DFT (PBEsol) run on Zn2Ag5Ba [No. 71] finished: wavenumber of the lowest-lying optical phonon at the Brillouin zone centre (negative if imaginary) = 44.31 cm-1
PET-MAD-S 1.6 (machine-learned potential) run on Cs2TlSb [Imm2] finished: wavenumber of the lowest-lying optical phonon at the Brillouin zone centre (negative if imaginary) = 36.81 cm-1
PET-OMAD-S (machine-learned potential) run on Hf4C2AsSe [No. 187] finished: wavenumber of the lowest-lying optical phonon at the Brillouin zone centre (negative if imaginary) = 76.79 cm-1
PET-OMat-S (machine-learned potential) run on La3Sb2S [No. 164] finished: wavenumber of the lowest-lying optical phonon at the Brillouin zone centre (negative if imaginary) = 69.56 cm-1
SevenNet-0 (machine-learned potential) run on Pt2NiAl4 [R-3m] finished: wavenumber of the lowest-lying optical phonon at the Brillouin zone centre (negative if imaginary) = 48.59 cm-1
PET-OMat-S (machine-learned potential) run on Nb3V5 [Cmmm] finished: wavenumber of the lowest-lying optical phonon at the Brillouin zone centre (negative if imaginary) = 33.60 cm-1
MEAM (force field) run on Ni3Pd [No. 12] finished: wavenumber of the lowest-lying optical phonon at the Brillouin zone centre (negative if imaginary) = 142.6 cm-1
PET-OMat-S (machine-learned potential) run on In5Ir [No. 140] finished: wavenumber of the lowest-lying optical phonon at the Brillouin zone centre (negative if imaginary) = 49.08 cm-1